{"compound": "V-Al-Zn compound V2Al5Zn", "space_group": "#65", "method": "PBEsol+SOC", "remark": "doubtful: the cell and its end members may not have kept one structure", "VAl3–VZn3 mixing energy (I4/mmm endmembers as reference) [meV/atom]": -15.92}